Calculated properties

With r2SCAN with semicore states, we obtain for an O atom (bonded to 1 In, 1 Ga and 1 Zn at 1.86 to 2.15 Å) in low-density amorphous InGaZnO4 (5.24 g/cm³) (defect-free, quenched sample 7) (remark: such values missed their lab check; a learned potential made the glass) a quadrupole coupling C_Q of ¹⁷O of 3.36 MHz.